DFT results

Crystal	Symmetry	System	Functional	Remark	Result
inverse Heusler CoMn$_{2}$Ge	-	-2.25% biaxial strain in (001), no Poisson relaxation	PBEsol+SOC	-	N(E) within ~0.2 eV of E$_{F}$ 0.798 states/eV per atom; maximum site-projected spin moment 2.523 Bohr magnetons; largest magnitude of the atomic orbital moment μ$_{L}$ 0.022 Bohr magnetons
FeRuP$_{4}$	P2/m	-	MACE-MPA-0 (machine-learned potential)	without LO-TO splitting	highest Γ-point phonon frequency 424 1/cm